methyl-terminated amorphous SiO2 with residual OH (2.8 Si-CH3 and 1.4 OH per nm²), a model of SiOCH, reaction O-[C3H9Si]* + Ru(acac)2(CO)2 → O-Ru(acac)(CO)2* + [C3H9Si]acac (Ru(acac)2(CO)2 = bis(acetylacetonato)dicarbonylruthenium) at a full inhibitor layer of (dimethylamino)trimethylsilane (bound by SiMe3(NMe2) + H* → SiC3H9* + C2H7N; 0.7 per nm²), supercell area of 1.45 nm² by r²SCAN+rVV10 (remark: one patch of a glass that a learned potential made; the slab may have a lower form) → min of the two reacting Si-O distances at the TS 2.02 angstrom, reacting Si-O distance at the transition state (longer of two) 2.11 angstrom, d(Ru–O)_TS, shortest of 3 reacting pairs 2.05 angstrom, transition-state Ru···O separation, maximum of 3 reacting pairs 2.12 angstrom
SiN(C(CH3)(NCH3))(CH3)* + Cl* formation from SiClN(C(CH3)(NCH3))(CH3)* on (110)-oriented, Ru/Si-terminated RuSi in its CsCl-type phase by rev-vdW-DF2 (remark: not checked against measurements) → energy of reaction with all species adsorbed separately 0.88 eV
InGaZnO4 quenched into the amorphous state at 270 K ps⁻¹, O atom (bonded to 2 In and 2 Zn; 3.76 Å from the defect) at an O vacancy holding two H (charge +2; as one H on metal and a hydroxyl; the missing O was bonded to 1 In, 1 Ga and 2 Zn; nearest metals Ga at 1.8 Å, In at 2.1 Å, Zn at 2.4 Å, Zn at 2.5 Å and In at 3.5 Å) by LAK on r²SCAN geometries (remark: such values missed their lab check; a learned potential made the glass) → ¹⁷O quadrupole coupling constant (C_Q) 3.25 MHz
the aqueous conversion of [La(NH3)(OH)(H2O)7]²⁺ (tricapped trigonal prismatic, singlet) to [La(NH3)(OH)(H2O)5]²⁺ (pentagonal bipyramidal, singlet), balanced by liquid water by LC-ωPBE-D3(BJ)/SMD//B3LYP-D4 with no outer waters (remark: not checked against measurements) → standard Gibbs energy change at 25 °C -16.6 kJ mol⁻¹
diamond cubic Si (Fd-3m), Rh on Si's site, net spin 0 μB at charge +1 and 1 μB at charge 0 by HISS (remark: this method missed its lab check) → ε(1+/0) − E_v 0.69 eV, donor ionization energy (1+/0) 0.73 eV [experimental value: Si (Fd-3m): defect level below the conduction band = 0.52 eV (single crystal, for Rh, donor, substitutional, quenched sample), defect level below the conduction band = 0.57 eV (for Rh, donor, substitutional)]
aluminum nitride (P63mc), substitutional C solute on the N site at the (0001) growth fault (I1), in the q = -1 charge state by r²SCAN (remark: not checked against measurements) → dopant segregation energy at the site closest to the fault plane, taken from the side of the polar fault with the lower dopant energy, negative values meaning segregation is favored 0.015 eV, minimum segregation energy over sites near the planar fault, for the side of the polar fault on which the defect has the lower energy, negative if bound to the fault 0.001 eV
scandium trialuminide (Pm-3m), interstitial H diffusion, 1 × 10⁵ Pa H2, excl. tunneling, ideal dilute solution assumed with no compound forming by RPBE + harmonic transition-state theory on rescaled r²SCAN geometries and vibrations (remark: not checked against measurements) → common logarithm of the permeability coefficient in atoms per metre per second at 100 °C 6.2, common logarithm of the permeability coefficient in atoms per metre per second at 400 °C 12.0, common logarithm of the permeability coefficient in atoms per metre per second at 800 °C 14.7
ligand-exchange equilibrium [MoOF(OH)3]⁻ + HF ⇌ [MoOF2(OH)2]⁻ + H2O in water by LC-ωPBE-D3(BJ)/SMD//B3LYP-D4 with no outer waters (remark: not checked against measurements, and ωB97M-V/SMD's mean absolute error on binding constants is 8.1 log units) → base-10 logarithm of the equilibrium constant at 25 °C 7.5